A N substitutional on O (N_O) in monoclinic HfO2 (P21/c) (O sublattice position coordinated by 3 Hf atoms, mean separation 2.08 Å, total spin magnetization 1 μB (charge state 0), 0 μB (charge state -1), metastable state of the -1 defect) was studied in DD-r2SCAN (remark: one charge is never the lowest (negative U); the host also self-traps holes; such values missed their lab check), where its Eem for hole capture at q = -1 (vertical, if radiative) equals 1.48 eV and its vertical optical ionization energy, hole to the valence band, initial charge state 0 equals 3.92 eV.